Compound & Symmetry & Functional & Enthalpy of formation [eV atom⁻¹] \\
\hline
Ba1 Ni2 O6 Si1 & P$\bar{1}$, no. 2 & r2SCAN+U & -2.09 \\